First-principles data

Benzoic acid adsorbed on methylated amorphous SiO2 (a model of SiOCH), with 2.8 Si-CH3 and 1.4 OH per nm² (1.45 nm² cell) was studied in r²SCAN+rVV10 (remark: one patch of a glass that a learned potential made; the slab may have a lower form), where its change in the cell's dipole moment on adsorption (positive if its positive end points outward) equals 0.15 e Å, its zero-point correction to the adsorption energy equals 0.05 eV and its harmonic entropy of adsorption (250 °C, 1 bar) equals -190 J/(mol K).
Within r²SCAN+rVV10, (2,4-dimethylpentadienyl)(ethylcyclopentadienyl)ruthenium adsorbed on amorphous Si$_3$N$_4$ with 4.3×10¹⁴ cm⁻² NH$_2$ and 4.3×10¹⁴ cm⁻² NH (supercell area of 1.16 nm²) (remark: one patch of a glass that a learned potential made; the slab has a lower form) is found to have a change in the cell's dipole moment on adsorption (positive if its positive end points outward) of 0.13 e Å, a zero-point correction to the adsorption energy of 0.03 eV and a harmonic entropy of adsorption (250 °C, 1 bar) of -195 J/(mol K).
Within r²SCAN+rVV10, H2O adsorbed on a full inhibitor layer of (dimethylamino)trimethylsilane (bound by SiMe3(NMe2) → SiC5H14N* + ½ H2; 2.0 per nm²) on clean (110) surface of tungsten (supercell area of 1.48 nm²) is found to have a change in the cell's dipole moment on adsorption (positive if its positive end points outward) of -0.08 e Å, a change in work function on adsorption of 0.10 eV, a zero-point correction to the adsorption energy of 0.07 eV and a harmonic entropy of adsorption (250 °C, 1 bar) of -130 J/(mol K).
Tetrakis(tert-butoxo)hafnium adsorbed on clean (111) surface of copper (supercell area of 1.48 nm²) was studied in r²SCAN+rVV10, where its change in the cell's dipole moment on adsorption (positive if its positive end points outward) equals 0.98 e Å, its change in work function on adsorption equals -1.19 eV, its zero-point correction to the adsorption energy equals -0.03 eV and its harmonic entropy of adsorption (250 °C, 1 bar) equals -271 J/(mol K).